DFT results

Compound  Symmetry  Case  Method  Remark  Formation energy E_f [eV]
SrGaGe  P63/mmc  neutral Ge vacancy, Ge-rich  DFT (r2SCAN)  ends as Ga on Ge's site, 4.9 Å from a vacancy of Ga  0.57
CrB-type AlZr  Cmcm  point defect V_Zr^×, Zr-rich limit  DFT (r2SCAN)  ends as Al on Zr's site beside a vacancy of Al  3.11
A15 SnZr3  Pm-3n  point defect V_Sn^×, Sn-rich limit  DFT (r2SCAN)  ends as Zr on Sn's site beside a vacancy of Zr  3.64
Al3Li4Ge3O12I sodalite  -  point defect V_Al^×, Al-rich limit  DFT (r2SCAN)  ends as another defect, in which one Li atom has moved into the empty site  11.57
tetragonal AgHf2  I4/mmm  point defect V_Hf^×, Hf-rich limit  DFT (r2SCAN)  ends as Ag on Hf's site beside a vacancy of Ag  2.91
Heusler SnMnRh2  -  point defect V_Sn^×, Sn-rich limit  DFT (r2SCAN)  ends as Mn on Sn's site beside a vacancy of Mn  2.00
tetragonal Mn5SiB2  I4/mcm  point defect V_Si^×, Si-rich limit  DFT (r2SCAN)  ends as B on Si's site beside a vacancy of B  2.55
HfRhPdAu  Pmmm  neutral Au vacancy, Au-rich  DFT (r2SCAN)  ends as Pd on Au's site beside a vacancy of Pd  1.42